Task: estimate the r²SCAN result for wurtzite GaN containing 25 at.% neodymium relative to total cations (stress-free, one quasi-random Ga36Nd12N48 cell, uniform polarization reversal through the layered hexagonal structure) (remark: the same calculation in r2SCAN+rVV10 missed its lab check; real films switch at far lower fields).
Answer: intrinsic coercive field from the maximum slope of the switching path, forward 31.3 MV/cm and Ec,int from the path's maximum slope, backward direction 29.9 MV/cm

Q: What does PBEsol give for Hf0.5Zr0.5O2:Lu (Pca2₁, 6.25% cation-site substitution, 1.56% of O sites vacant for charge balance) ((111) film at 0% biaxial strain, one quasi-random Hf15Zr15Lu2O63 cell, uniform polarization reversal with the polar and spacer layers swapping roles) (remark: the same calculation in r2SCAN+rVV10 missed its lab check; real films switch at far lower fields)?
A: The intrinsic coercive field from the maximum slope of the switching path, forward is 10.8 MV/cm and the Ec,int from the path's maximum slope, backward direction is 9.5 MV/cm.

Q: What does r²SCAN+rVV10 give for Mg and Ta co-doped wurtzite GaN (8.33% and 4.17% of cation sites, respectively) (stress-free, one quasi-random Ga42Mg4Ta2N48 cell, uniform polarization reversal through the layered hexagonal structure) (remark: this method missed its lab check; real films switch at far lower fields)?
A: The intrinsic coercive field from the maximum slope of the switching path, forward is 34.2 MV/cm and the Ec,int from the path's maximum slope, backward direction is 35.2 MV/cm.

Task: estimate the LDA result for hexagonal wurtzite Zn0.67Mg0.33O with 4.17% oxygen deficiency in the form of uncompensated vacancies (stress-free, one quasi-random Zn32Mg16O46 cell, uniform polarization reversal through the layered hexagonal structure) (remark: the same calculation in r2SCAN+rVV10 missed its lab check; real films switch at far lower fields).
Answer: intrinsic coercive field from the maximum slope of the switching path, forward 11.6 MV/cm and Ec,int from the path's maximum slope, backward direction 12.1 MV/cm

Task: estimate the LDA result for polar orthorhombic (Pca21) Hf0.5Zr0.5O2 with Ca on 6.25% of the cation sites and compensating vacancies on 3.12% of the O sites ((001) film at 0% biaxial strain, one quasi-random Hf15Zr15Ca2O62 cell, uniform polarization reversal with oxygen crossing the cation planes, through Pbcm) (remark: the same calculation in r2SCAN+rVV10 missed its lab check; real films switch at far lower fields).
Answer: intrinsic coercive field from the maximum slope of the switching path, forward 18.8 MV/cm and Ec,int from the path's maximum slope, backward direction 18.9 MV/cm

Q: What does r²SCAN+rVV10 give for polar orthorhombic (Pca21) ZrO2 with N on 1.56% of the anion sites and H on 1.56% of the anion sites (stress-free, Zr32O62NH cell, uniform polarization reversal through the tetragonal structure) (remark: this method missed its lab check; real films switch at far lower fields)?
A: The intrinsic coercive field from the maximum slope of the switching path, forward is 10.3 MV/cm and the Ec,int from the path's maximum slope, backward direction is 9.8 MV/cm.

Task: estimate the r²SCAN+rVV10 result for ZrO2 in space group Pca2₁ (No. 29) ((011) film at -2% biaxial strain, uniform polarization reversal with the polar and spacer layers swapping roles) (remark: this method missed its lab check; real films switch at far lower fields).
Answer: intrinsic coercive field from the maximum slope of the switching path, forward 9.8 MV/cm and Ec,int from the path's maximum slope, backward direction 9.7 MV/cm

Task: estimate the PBEsol result for polar orthorhombic (Pca21) Hf0.5Zr0.5O2 with Ga on 3.12% of the cation sites and P on 3.12% of the cation sites (stress-free, one quasi-random Hf15Zr15GaPO64 cell, uniform polarization reversal through the tetragonal structure) (remark: the same calculation in r2SCAN+rVV10 missed its lab check; the tetragonal structure is distorted; real films switch at far lower fields).
Answer: intrinsic coercive field from the maximum slope of the switching path, forward 20.3 MV/cm and Ec,int from the path's maximum slope, backward direction 40.9 MV/cm

Q: What does PBEsol give for Zn and Ti co-doped wurtzite GaN (8.33% and 8.33% of cation sites, respectively) ((0001) film at +2% biaxial strain, one quasi-random Ga40Zn4Ti4N48 cell, uniform polarization reversal through the layered hexagonal structure) (remark: the same calculation in r2SCAN+rVV10 missed its lab check; real films switch at far lower fields)?
A: The intrinsic coercive field from the maximum slope of the switching path, forward is 28.2 MV/cm and the Ec,int from the path's maximum slope, backward direction is 27.7 MV/cm.

Task: estimate the r²SCAN+rVV10 result for polar orthorhombic (Pca21) HfO2 with Y on 6.25% of the cation sites and H on 3.12% of the anion sites (stress-free, one quasi-random Hf30Y2O62H2 cell, uniform polarization reversal with oxygen crossing the cation planes, through Pbcm) (remark: this method missed its lab check; real films switch at far lower fields).
Answer: intrinsic coercive field from the maximum slope of the switching path, forward 16.7 MV/cm and Ec,int from the path's maximum slope, backward direction 16.7 MV/cm

Task: estimate the PBEsol result for wurtzite AlN with Mg on 8.33% of the cation sites and Hf on 8.33% of the cation sites ((0001) film at +1% biaxial strain, one quasi-random Al40Mg4Hf4N48 cell, uniform polarization reversal through the layered hexagonal structure) (remark: the same calculation in r2SCAN+rVV10 missed its lab check; real films switch at far lower fields).
Answer: intrinsic coercive field from the maximum slope of the switching path, forward 22.3 MV/cm and Ec,int from the path's maximum slope, backward direction 21.8 MV/cm

Task: estimate the r²SCAN+rVV10 result for Hf0.5Zr0.5O2:Be (Pca2₁, 3.12% cation-site substitution, 1.56% of O sites vacant for charge balance) ((001) film at 0% biaxial strain, one quasi-random Zr16Hf15BeO63 cell, uniform polarization reversal with the polar and spacer layers swapping roles) (remark: this method missed its lab check; real films switch at far lower fields).
Answer: intrinsic coercive field from the maximum slope of the switching path, forward 11.2 MV/cm and Ec,int from the path's maximum slope, backward direction 10.4 MV/cm

Task: estimate the LDA result for polar orthorhombic Hf0.75Zr0.25O2 with Ge substituting for 6.25% of the cations (stress-free, one quasi-random Hf23Zr7Ge2O64 cell, uniform polarization reversal with oxygen crossing the cation planes, through Pbcm) (remark: the same calculation in r2SCAN+rVV10 missed its lab check; real films switch at far lower fields).
Answer: intrinsic coercive field from the maximum slope of the switching path, forward 18.2 MV/cm and Ec,int from the path's maximum slope, backward direction 18.3 MV/cm

Q: What does LDA give for Ca and Hf co-doped wurtzite AlN (16.7% and 16.7% of cation sites, respectively) ((0001) film at +1% biaxial strain, one quasi-random Al32Ca8Hf8N48 cell, uniform polarization reversal through the layered hexagonal structure) (remark: the same calculation in r2SCAN+rVV10 missed its lab check; real films switch at far lower fields)?
A: The intrinsic coercive field from the maximum slope of the switching path, forward is 21.3 MV/cm and the Ec,int from the path's maximum slope, backward direction is 21.4 MV/cm.

Q: What does LDA give for Hf0.5Zr0.5O2:Sr (Pca2₁, 3.12% cation-site substitution, 1.56% of O sites vacant for charge balance) ((111) film at 0% biaxial strain, one quasi-random Zr16Hf15SrO63 cell, uniform polarization reversal through the tetragonal structure) (remark: the same calculation in r2SCAN+rVV10 missed its lab check; real films switch at far lower fields)?
A: The intrinsic coercive field from the maximum slope of the switching path, forward is 10.1 MV/cm and the Ec,int from the path's maximum slope, backward direction is 7.9 MV/cm.

Q: What does r²SCAN give for Hf0.5Zr0.5O2 in space group Pca2₁ (No. 29) ((011) film at -2% biaxial strain, one quasi-random Hf16Zr16O64 cell, uniform polarization reversal with oxygen crossing the cation planes, through Pbcm) (remark: the same calculation in r2SCAN+rVV10 missed its lab check; real films switch at far lower fields)?
A: The intrinsic coercive field from the maximum slope of the switching path, forward is 19.6 MV/cm and the Ec,int from the path's maximum slope, backward direction is 19.1 MV/cm.